First-principles data

Task: estimate the r²SCAN+rVV10 result for CdCa2As2 in Cmc21.
Answer: 11 component of the elastic stiffness tensor in Voigt notation 121 GPa, 12 component of the elastic stiffness tensor in Voigt notation 36.2 GPa, 13 component of the elastic stiffness tensor in Voigt notation 29.4 GPa, 22 component of the elastic stiffness tensor in Voigt notation 90.3 GPa, 23 component of the elastic stiffness tensor in Voigt notation 33.3 GPa and 33 component of the elastic stiffness tensor in Voigt notation 52.8 GPa

Q: What does r2SCAN give for Am2MnRaS5 in I4/mcm?
A: The NN Mn–S separation is 2.31 Å, the NN Am–S separation is 2.78 Å and the NN Ra–S separation is 3.41 Å.

Q: What does r2SCAN give for WNi9Al2 in P4/mmm (remark: metallic, and in good metals electrons carry most of the heat)?
A: The bulk modulus divided by modulus of rigidity is 2.03, the longitudinal acoustic velocity is 6.22 km/s, the sound velocity v_T (shear mode) is 3.39 km/s, the average sound velocity is 3.78 km/s, the Θ_D is 504 K and the minimal lattice thermal conductivity (k_min) is 1.4 W m-1 K-1.

Q: What does r2SCAN give for ZnNbF6 in P-1?
A: The Nb local moment is 0.49 Bohr magnetons.

Q: What does r2SCAN give for Ga4Pt2PdSr in R-3m?
A: The Re ε_r at 633 nm wavelength is -6.8 and the imaginary dielectric function ε_2(633 nm) is 12.

Q: What does HSE06 give for Hf3CS3 in P21/m?
A: The theoretical bandgap is 0.00 eV.

Q: What does r²SCAN+rVV10 give for La2Te2S in Ibam?
A: The shear modulus of elasticity is 19.9 GPa, the elastic modulus (E) is 53.0 GPa, the Poisson's coefficient ν is 0.33, the ρ is 5.64 g cm⁻³, the bulk modulus of elasticity is 51.6 GPa and the universal anisotropy index A^U is 0.85.

Q: What does r²SCAN+rVV10 give for Bi2InMg2 in P21/m?
A: The (ρλ)_max (worst transport axis) is 33.2 ×10⁻¹⁶ Ω m².

Task: estimate the r2SCAN result for In4Rh5Sc in P4/mmm.
Answer: per-atom electron population of the occupied In(5p) states 2.0 and DOS-weighted average of E − E_F over occupied In 5p states -4.18 eV

Q: What does r²SCAN shifted to the HSE06 gap give for PbKIF2 in Cmcm?
A: The zero-frequency electronic refractive index is 1.91, the high-frequency dielectric constant is 3.66, the n(589 nm) is 1.97, the birefringence in the long-wavelength limit is 0.061, the refractive-index anisotropy at 589 nm is 0.077 and the Abbe coefficient is 21.

Q: What does r²SCAN+rVV10 give for C13H12BrN3O4 in Cc?
A: The per-atom electron population of the occupied C(2p) states is 2.7, the VBM-referenced center of mass of the occupied C 2p partial DOS is -4.81 eV, the per-atom electron population of the occupied H(1s) states is 0.7, the VBM-referenced center of mass of the occupied H 1s partial DOS is -5.37 eV, the per-atom electron population of the occupied O(2p) states is 4.5 and the VBM-referenced center of mass of the occupied O 2p partial DOS is -3.45 eV.

Q: What does r2SCAN give for Mo4Y2O15 in P21/c?
A: The 46 component of the elastic stiffness tensor in Voigt notation is -5.5 GPa.